Simulation summary

When Mo in hcp Ru at the symmetric tilt grain boundary with boundary plane (101̄1) and rotation axis [12̄10] (solute coverage of one atom per 0.66 nm²) is calculated with r²SCAN (remark: not checked against measurements), the free-surface segregation energy from a substitutional site in bulk Ru (negative if bound) (solute at its most stable site on either fracture surface) is -0.29 eV.